First-principles data

rev-vdW-DF2//r2SCAN+rVV10 gives the reaction C2H5* + H* → C2H6(g) (recombinative desorption) at two neighbouring top atoms (In-C2H5 and In-H) on otherwise H-covered InN(0001) (H on three top atoms in four, 1.30 nm² cell) (remark: r2SCAN+rVV10 missed its lab check on barriers; its electronic state is in doubt) a reverse reaction barrier relative to the adsorbed product state of 1.62 eV. HSE06-D3(BJ)//r2SCAN+rVV10 with a ωB97M-V cluster correction gives the etch step (*N)3Si(NH2) + HCl(g) → (*N)2SiCl(NH2) + *NH (HCl breaking the Si-N back bond) on β-Si3N4(10-10) with 4.5 × 10¹⁴ NH2/cm² and 4.5 × 10¹⁴ NH/cm² (1.32 nm² cell) (remark: r2SCAN+rVV10 missed its lab check on barriers; a higher saddle may lie on the way; the saddle covers only a later part of the step; the saddle covers only part of the step) a back-reaction barrier of 0.31 eV. RPBE//r2SCAN+rVV10 gives the etch step *CoF + *F → CoF2(g) (the Co is an adatom, and takes F from the terrace) on Co(0001) with 1.2 F per nm² on its terrace (0.84 nm² cell) (remark: not checked against measurements; the product is barely a minimum) an activation energy of the reverse reaction, measured from the adsorbed products of -0.02 eV. HSE predicts that a threefold-coordinated Si atom with one dangling bond and three Si neighbours, near the interface between HfSiO4 and Si(001) (0.6 Å into the Si from interface 1, the upper (001) face of Si against HfSiO4, total charge +1, reaction: Si-H + H on an anion → bare Si + H2) (remark: one path at one site in one model; the H2 is bound to the site; this method missed its lab check) has a back-reaction barrier, Eb,rev of 0.15 eV. r2SCAN+rVV10 predicts that a Si DB backed by three O atoms near the Si0.75Ge0.25(001)/SiO2 interface, Si0.75Ge0.25 strained to Si (3.6 Å into the amorphous SiO2 from interface 2, total charge 0, reaction: Si-H + H2S → Si-SH + H2) (remark: one path at one site in one model; the products have a lower arrangement; not checked against measurements) has a back-reaction barrier, Eb,rev of 1.97 eV and a reaction energy of -0.27 eV. rev-vdW-DF2//r2SCAN+rVV10 predicts that the reaction AsH2C(CH3)3(g) → AsHC(CH3)3* + H* (dissociative adsorption) at the two atoms of one dimer (bare As and bare As) on clean AlAs(001)-c(4×4)β surface (the dimer is the middle one of its block, 1.28 nm² cell) (remark: r2SCAN+rVV10 missed its lab check on barriers; other bonds change too) has a reverse barrier height Eb,rev of 0.40 eV. r²SCAN gives a near-interface Ge dangling bond with three O back-bonds at GeO2/Ge(001) (3.7 Å into the amorphous GeO2 from interface 2, total charge 0, reaction: Ge-H + NH3 → Ge-NH2 + H2) (remark: one path at one site in one model; the bonds that change differ from those named; more than one step, with one saddle converged; the products have a lower arrangement; not checked against measurements) a back-reaction barrier, Eb,rev of 0.98 eV. RPBE//r2SCAN+rVV10 gives the etch step (*O)2SiF2 + HCl(g) + NH3(g) → (*O)SiClF2 + *OH + NH3(g) (HCl breaking the Si-O back bond, with NH3 as the proton's relay; once the site has reacted with 1 HF) on α-cristobalite SiO2(101) at a single-silanol coverage of 4.9 groups/nm² (1.63 nm² cell) (remark: r2SCAN+rVV10 missed its lab check on barriers; a higher saddle may lie on the way; the saddle covers only a later part of the step; the saddle covers only part of the step) an activation energy of the reverse reaction starting from the adsorbed products of 0.12 eV.